Computed values

SiO2 (amorphous, dried, strained and exposed Si, free OH: 1.4/nm²), surface O atom (bonded to Si, and to C of the adsorbate; 0.2 Å below the adsorbate-free surface's top heavy atom) beside reacted acetone (inserted into a surface Si-O bond), coverage 0.69 per nm²; HSE06 ΔSCF on r2SCAN+rVV10 geometries (remark: its lab check passed, but had no case like this; one small patch, and a learned potential made the glass; the surface is metastable, as it has a lower form; other products may be lower); core-level O 1s binding energy (from the vacuum level of the adsorbate-free surface, calibrated to one measured line) 537.96 eV; core-level O 1s binding-energy shift (relative to the substrate's own line) -0.19 eV